When the V_S defect in orthorhombic Cu₂ZnGeSe₂S₂ (Pmn2₁) (at (0, 0.34, 0.11) on Wyckoff site 2a, growth optimized to form this defect) is calculated with r²SCAN with HSE06 band edges (remark: further charges may be stable), the formation energy with Fermi level in mid gap is 1.69 eV.